Computed values

rev-vdW-DF2 run on rhombohedral As2S2Se [R-3m], -0.75% biaxial strain in the (0001) plane finished: average electron effective mass = 0.17 m_e
GGA-PBEsol run on monoclinic Cu2YLaCa2Se6 [Pm] finished: average electron effective mass = 0.48 m_e